First-principles data

DFT-r2SCAN predicts that La₃O₆ScY₂ (space group No. 12) has a formation energy referenced to the R-3m phases of LaYO₂ and LaScO₂ of 4.625 meV/atom.